Au3NbSe3Te in R3m by MGGAC → hole effective mass (harmonic mean over directions) 0.457 mₑ
SrBiBS4 in C2/m by rev-vdW-DF2 → hole effective mass (harmonic mean over directions) 0.639 mₑ
CaMg5Se6 in C2/m by TASK → hole effective mass (harmonic mean over directions) 0.480 mₑ
AlBN2 in P-4m2 by DFT-r2SCAN (remark: doubtful) → hole effective mass (harmonic mean over directions) 0.719 mₑ
CsKPdGe2 in P-6m2 by DFT (LDA) (remark: doubtful) → hole effective mass (harmonic mean over directions) 0.616 mₑ
CsIF2 in P63/mmc by DFT-r2SCAN → hole effective mass (harmonic mean over directions) 2.120 mₑ
SnPbInI7 in Cm by DFT-r2SCAN (remark: doubtful: two programs disagree under PBEsol) → hole effective mass (harmonic mean over directions) 1.126 mₑ
Tl2Li2STe2Se in C2 by r²SCAN+D4 → hole effective mass (harmonic mean over directions) 0.335 mₑ
InBiO2S in P4mm by DFT (LDA) (remark: doubtful) → hole effective mass (harmonic mean over directions) 0.832 mₑ
Zn5S4Se in Imm2 by r²SCAN+rVV10 → hole effective mass (harmonic mean over directions) 0.416 mₑ
Tl2HfBr6 (thallium hafnium bromide) in C2/m by GLLB-SC → hole effective mass (harmonic mean over directions) 1.809 mₑ
Ag2CaTe2 in P-3m1 by PBEsol+D3(BJ) → hole effective mass (harmonic mean over directions) 0.230 mₑ